Simulation summary

When a C1 Mo1 W1(11-20) slab [R3m, rhombohedral] (slab thickness = 7.5 Å) is calculated with optB88-vdW (remark: doubtful: it includes the strain energy of another functional's geometry), the surface energy is 3.5 J/m2.

When the (010) surface of monoclinic KO3Cl [P21/m] (5.6 Å film) is calculated with DFT-PBEsol, the surface energy is 0.2 J/m2.

When the (010) surface of monoclinic HfO2 [P21/c] (7.7 Å film) is calculated with DFT (LDA), the surface energy is 3.0 J/m2.

When the (11-20) surface of RbO3Cl [R3m] (12.1 Å film) is calculated with PBE+D3(BJ) (remark: doubtful: it includes the strain energy of another functional's geometry), the surface energy is 0.2 J/m2.

When an O2 Si1(010) slab [Pna21, orthorhombic] (slab thickness = 14.3 Å) is calculated with BKS (force field) (remark: doubtful), the surface energy is 2.8 J/m2. In experiments on O2 Si1 (phase not stated), the mean surface energy is 0.2577 J/m² (powder, filler surface in air, sum of dispersion and polar components, gravimetric wetting measurement).

When the (010) surface of SnSi2CGe2 [Cm] (7.4 Å film) is calculated with DFT (LDA) (remark: doubtful: it includes the strain energy of another functional's geometry), the surface energy is 0.9 J/m2.

We ran r2SCAN+rVV10 on the (001) surface of α-Sr2VO4 [I4/mmm] (18.8 Å film) (remark: doubtful: it includes the strain energy of another functional's geometry) and found that its surface energy is 0.9 J/m2.

When a C1 Ge1 Pb1 Si1(11-20) slab [P3m1, trigonal] (slab thickness = 7.6 Å) is calculated with MACE-MPA-0 (machine-learned potential), the surface energy is 0.7 J/m2.

When an ordered RuSbTe0.5S0.5(001) slab [P21, monoclinic] (slab thickness = 6.0 Å) is calculated with DFT-PBE, the surface energy is 1.4 J/m2.

We ran TPSS on an ordered GeS0.5Te0.5(010) slab [Cm, monoclinic] (slab thickness = 10.0 Å) (remark: doubtful: it includes the strain energy of another functional's geometry) and found that its surface energy is 0.3 J/m2.

When the (110) surface of InGa2P3 [Cmc21] (11.6 Å film) is calculated with WC (remark: doubtful: it includes the strain energy of another functional's geometry), the surface energy is 0.7 J/m2.

We ran DFT-PBE on a H4 K4 Ni1 Pt1(110) slab [P4/mmm, tetragonal] (slab thickness = 5.7 Å) (remark: doubtful: it includes the strain energy of another functional's geometry) and found that its surface energy is 0.2 J/m2.

We ran DFT-PBE on a Cl6 Cs1 K1 Sn1(110) slab [F-43m, cubic] (slab thickness = 3.7 Å) and found that its surface energy is 0.1 J/m2.

We ran DFT-PBEsol on a rutile MoO2(001) slab [P42/mnm, tetragonal] (slab thickness = 7.9 Å) and found that its surface energy is 1.3 J/m2.

We ran r2SCAN+SOC on an Ag2 Mo3(100) slab [C2/m, monoclinic] (slab thickness = 20.4 Å) (remark: doubtful: it includes the strain energy of another functional's geometry) and found that its surface energy is 2.7 J/m2.

When an Al2 N1 P1(11-20) slab [P3m1, trigonal] (slab thickness = 3.5 Å) is calculated with PBE+D3 (remark: doubtful: it includes the strain energy of another functional's geometry), the surface energy is 0.6 J/m2.

We ran DFT (r2SCAN) on a Br2 Cl1 Cs1 Ge1(010) slab [Cm, monoclinic] (slab thickness = 16.0 Å) and found that its surface energy is 0.1 J/m2.

When a C1 Hf1 N2 Ti2(010) slab [Imm2, orthorhombic] (slab thickness = 6.5 Å) is calculated with PET-MAD-S 1.6 (machine-learned potential), the surface energy is 1.7 J/m2.

We ran PET-OMat-S (machine-learned potential) on a Mo1 Ti1(010) slab [Cmmm, orthorhombic] (slab thickness = 21.0 Å) and found that its surface energy is 1.9 J/m2.

We ran DFT-PBEsol on a rock-salt SnSe(110) slab [Fm-3m, cubic] (slab thickness = 14.9 Å) and found that its surface energy is 0.4 J/m2.

When the (010) surface of Ge2N2O [Cmc21] (11.7 Å film) is calculated with PBE+D3(BJ) (remark: doubtful: it includes the strain energy of another functional's geometry), the surface energy is 1.7 J/m2.

We ran DFT-PBEsol on an Al4 Cu1 Rh1(100) slab [I422, tetragonal] (slab thickness = 12.0 Å) and found that its surface energy is 1.7 J/m2.

When a fcc Ti(001) slab (slab thickness = 6.2 Å) is calculated with DFT-PBEsol (remark: doubtful: it includes the strain energy of another functional's geometry), the surface energy is 1.8 J/m2. As measured, Ti (phase not stated) has a mean surface energy of 1.7 J/m² (high temperature, printed temperature unit doubtful).

When a Cu1 Ni1 Ru1(110) slab [I4mm, tetragonal] (slab thickness = 7.3 Å) is calculated with DFT-PBE, the surface energy is 2.2 J/m2.

We ran PET-OMAD-S (machine-learned potential) on an ordered Rb0.5K0.5H(11-20) slab [R-3m, rhombohedral] (slab thickness = 6.2 Å) and found that its surface energy is 0.3 J/m2.

When a Te1 Zn1(110) slab (slab thickness = 8.7 Å) is calculated with DFT-PBE, the surface energy is 0.2 J/m2. As measured, the (110) surface of Te1 Zn1 (F-43m) has a surface energy of 0.56 J/m² ((110) face, fracture energy, fracture experiments).

When a corundum-type Ga2O3(0001) slab (slab thickness = 11.2 Å) is calculated with r2SCAN+D3(BJ) (remark: doubtful: it includes the strain energy of another functional's geometry), the surface energy is 1.7 J/m2.

We ran DFT-PBE on an In1 Tl1(10-10) slab [R-3m, rhombohedral] (slab thickness = 7.0 Å) and found that its surface energy is 0.3 J/m2.

We ran bond-order (force field) on the (110) surface of zinc-blende CdSe [F-43m] (17.2 Å film) and found that its surface energy is 0.7 J/m2.

When an ordered Hf0.25Zr0.75(0001) slab [P63/mmc, hexagonal] (slab thickness = 10.2 Å) is calculated with WC (remark: doubtful: it includes the strain energy of another functional's geometry), the surface energy is 1.8 J/m2.

When the (11-20) surface of MgCdSSe [P3m1] (6.3 Å film) is calculated with DFT (r2SCAN) (remark: doubtful: it includes the strain energy of another functional's geometry), the surface energy is 0.5 J/m2.

We ran DFT-PBE on a B2 RuAl(110) slab [Pm-3m, cubic] (slab thickness = 8.4 Å) (remark: doubtful: it includes the strain energy of another functional's geometry) and found that its surface energy is 2.2 J/m2.